Simulation summary

HSEsol run on tetragonal CrHfN2 [I4_1/amd, no. 141] finished: calculated band-gap energy = 0.0 eV